Formula  Method  Remark  Helper's saddle energy on nitride [eV]  Helper's share of the nitride's rate  Helper's saddle energy on oxide [eV]  Log10 of the selectivity for nitride
HF with trifluoroacetic acid, 280 °C, 15000 Pa  PySCF (B3LYP, small basis)  the pressure is the additive's, beside 1,000 Pa of HF  -0.44  0.76  0.11  2.24